| crystal | space group | theory | result |
|---|---|---|---|
| Hf5Co2Ir | I4/mcm | DFT-r2SCAN | worst-axis resistivity scaling figure of merit ρ0 × λ 21.3 ×10⁻¹⁶ Ω m² |
| C12H14Cl2O5S | P-1 | r²SCAN+rVV10 shifted to the HSE06 gap | refractive index n (λ → ∞) 1.75; ε_inf 3.07; real refractive index (589 nm) 1.81; optical birefringence (λ → ∞) 0.194; birefringence at 589 nm 0.232; Abbe value 15 |
| Pd6Pt2Au3 | P-1 | DFT-r2SCAN | worst-axis resistivity scaling figure of merit ρ0 × λ 12.9 ×10⁻¹⁶ Ω m²; spin polarisation of the current 40 % |
| HfZrSi2 | Amm2 | DFT-r2SCAN | Re εr at 633 nm wavelength 1.3; Im(ε) at 633 nm 18 |
| CrMo2S4 | C2/c | DFT-r2SCAN | magnetic moment per atom 0.57 μB per atom |
| Rb2OsBrCl6 | P-1 | r²SCAN+rVV10 | energy separation to the next valence band of the same spin 0.04 eV |
| Ba2Fe2Si2C | C2/m | DFT-r2SCAN | avg. Bader vol. (Ba) 27.2 Å3; avg. Bader vol. (Fe) 15.2 Å3; avg. Bader vol. (Si) 25.8 Å3; avg. Bader vol. (C) 15.2 Å3 |
| AgIn2Sn | P4/mmm | DFT-r2SCAN | σ_abs/V for a small spherical nanoparticle in water at λ = 400–700 nm 4.7 μm²/μm³; σ_abs/V for a small spherical nanoparticle in water at λ = 700–1350 nm 1.2 μm²/μm³ |
| CaMg2MnS4 | I4/mmm | DFT-r2SCAN | ab-plane hole mass 3.5 mₑ; hole mass parallel to the c-axis 0.62 mₑ |
| NaPuMoO4(SO4) | I-4 | DFT-r2SCAN | magnetic moment per atom 0.42 μB per atom |
| ZrTaAg | P4/nmm | DFT-r2SCAN | single-crystal elastic constant C11 189 GPa; single-crystal elastic constant C12 108 GPa; single-crystal elastic constant C13 113 GPa; single-crystal elastic constant C33 176 GPa; single-crystal elastic constant C44 67.2 GPa; single-crystal elastic constant C66 62.9 GPa |
| Y2Ti2O5S2 | I4/mmm | DFT-r2SCAN | single-crystal elastic constant C11 267 GPa; single-crystal elastic constant C12 87.8 GPa; single-crystal elastic constant C13 100 GPa; single-crystal elastic constant C33 183 GPa; single-crystal elastic constant C44 50.7 GPa; single-crystal elastic constant C66 112 GPa |
| Rb3CuF5 | P4/mbm | r²SCAN+U | E_above_hull 47 meV/atom; crystal density 4.02 g/cm³ |
| Cr2(PO4)I | P2_1/c | r²SCAN+U | single-crystal elastic constant C44 34.9 GPa; single-crystal elastic constant C55 34.2 GPa; single-crystal elastic constant C66 23.5 GPa; single-crystal elastic constant C15 5.7 GPa; single-crystal elastic constant C25 -14.2 GPa; single-crystal elastic constant C35 -34.7 GPa |
| CsAgNpSe3 | Cmcm | r²SCAN+rVV10 | absolute value of the spin moment μS at the Np site (SOC included) 2.94 μ_B; total spin magnetization with SOC 2.88 μB per formula unit |
| Bi4InTe7 | P-3m1 | r²SCAN+rVV10 | number of 5s electrons per tellurium atom in filled states 1.8; centroid of the occupied Te 5s PDOS (EF = 0) -11.16 eV; number of 5p electrons per tellurium atom in filled states 4.3; centroid of the occupied Te 5p PDOS (EF = 0) -2.69 eV |